Ga<sub>2</sub>Mg in P6<sub>3</sub>/mmc by DFT-PBE -> calculated E<sub>g</sub> 0.0 eV
Fe5Co4Sn in R-3m by DFT-r2SCAN -> total magnetic moment per atom 2.2 μB per atom
LiNaB<sub>2</sub>O<sub>4</sub> in P2<sub>1</sub>/c, compare: mixture by RPBE -> V<sub>RPBE</sub> 12.18 Å^3/atom, RPBE enthalpy of formation ΔH<sub>f</sub> at 0 K -2.193 eV per atom
PdTh in Pnma by DFT-PBE -> density 11.41 g/cm^3, energy above the convex hull of competing phases -35 meV/atom, cohesive energy E<sub>c</sub> 5.76 eV per atom, DOS(E<sub>F</sub>) 0.93 per eV per atom
Mn<sub>2</sub>K<sub>2</sub>O<sub>3</sub> in P2<sub>1</sub>/c by DFT-r2SCAN -> total magnetic moment per atom 0.0 μB per atom
RbBBrF<sub>3</sub> in C2/m by DFT-r2SCAN -> r2SCAN-calculated ε<sub>inf</sub> 2.14
hollandite TiO<sub>2</sub> by r2SCANh -> E<sub>form</sub> -3.3 eV per atom [expt.: TiO2 (phase not stated): formation enthalpy -944.7 kJ/mol (298 K)]
CrFeBi<sub>2</sub>O<sub>6</sub> in R3 by r2SCAN+U -> density 8.42 g/cm^3
NbV in Fd-3m by DFT-PBE -> density 7.52 g/cm^3, energy above the convex hull of competing phases 119 meV/atom, cohesive energy E<sub>c</sub> 6.11 eV per atom, DOS(E<sub>F</sub>) 1.75 per eV per atom
Mn2GeSiTe6 in P31m by DFT-r2SCAN -> total magnetic moment per atom 0.8 μB per atom
PdNiRb<sub>2</sub>F<sub>6</sub> in Pmma by r2SCAN+U -> maximum local magnetic moment 1.72 μ_B, saturation magnetic polarisation J<sub>s</sub> 0.00 T, magnetic energy difference ΔE = E<sub>other</sub> − E<sub>FM</sub> (lowest-energy other order) -259 meV per magnetic atom
AlLiRb<sub>2</sub>F<sub>6</sub> in R-3m by DFT-PBE -> total magnetic moment per atom 0.0 μB per atom